Calculated properties

formula  space group  system  theory  remark  result
SiC  F$\bar{4}$3m  oxygen replacing silicon at the intrinsic stacking fault on the (111) plane, charge state 0, relative to its bulk site  PBEsol on rescaled r2SCAN geometries (VASP)  not checked against measurements  site energy (0.3 Å from the fault's middle towards the cation face, in hexagonal stacking) -0.029 eV; site energy (2.2 Å from the fault's middle towards the anion face, in hexagonal stacking) 0.012 eV
BAs  F$\bar{4}$3m  interstitial He atom at a coherent twin interface on the (111) plane, rotation twin, 0 charge state, zero of energy at the guest's most stable bulk position  PBEsol on rescaled r2SCAN geometries (VASP)  not checked against measurements  site energy (0.1 Å from the fault's middle towards the anion face, beside 3 B and 3 As) -0.378 eV
CdSe  P6$_3$mc  P_Se at the (0001) I2 stacking fault, charge state -1, relative to its bulk site on the lower-energy side of the polar fault  HSE06 on r2SCAN geometries (VASP)  not checked against measurements; uncertain by about 0.01 eV from the potential step across the fault  site energy (0.4 Å from the fault's middle towards the anion face, in cubic stacking) 0.016 eV; site energy (3.1 Å from the fault's middle towards the cation face, in cubic stacking) -0.002 eV
ScAl$_3$  Pm$\bar{3}$m  Si solute atom at an Al lattice site, coherent TB on (111),, mirror-related twin domains, vs. its bulk position  r2SCAN (VASP)  not checked against measurements  site energy (0.0 Å from the fault's middle, beside 8 Al and 4 Sc) -0.164 eV; site energy (2.3 Å from the fault's middle, beside 8 Al and 4 Sc) 0.015 eV; site energy (4.7 Å from the fault's middle, beside 8 Al and 4 Sc) -0.011 eV
W  Im$\bar{3}$m  solute element Ru at the (110)-oriented free surface, unreconstructed vicinal (5 4 $\bar{1}$) surface, steps along [1$\bar{1}$1], terrace width 11.6 Å, one Ru per 8.2 Å of step length, relative to Ru substituting for a surface-layer W atom at the terrace center  RPBE on rescaled PBEsol geometries  not checked against measurements  site energy (in place of a step-edge W atom) -0.38 eV; site energy (in place of a top-layer W atom at the step's foot) 0.42 eV; site energy (attached to the step as an adatom, with the extra W atom at the bulk's energy) -0.05 eV; site energy (as an adatom on the terrace, with the extra W atom at the bulk's energy) 0.08 eV
C  Fd$\bar{3}$m  nitrogen replacing carbon at the intrinsic stacking fault on the (111) plane, charge state +1, relative to its bulk site  PBEsol on rescaled r2SCAN geometries (VASP)  not checked against measurements  site energy (0.3 Å from the fault's middle, in hexagonal stacking) 0.023 eV; site energy (1.8 Å from the fault's middle, in hexagonal stacking) 0.018 eV; site energy (3.9 Å from the fault's middle, in cubic stacking) 0.009 eV
Ag  Fm-3m  interstitial B at the coherent twin boundary on (111), relative to its lowest site in the bulk  PBEsol on rescaled r2SCAN geometries (VASP)  not checked against measurements  site energy (1.2 Å from the fault's middle, beside 6 Ag) -0.072 eV
Au  Fm-3m  Zn on Au's site at the coherent twin boundary on (111), relative to its site in the bulk  PBEsol on rescaled r2SCAN geometries (VASP)  not checked against measurements  site energy (0.0 Å from the fault's middle, in hexagonal stacking) -0.015 eV; site energy (2.4 Å from the fault's middle, in cubic stacking) -0.010 eV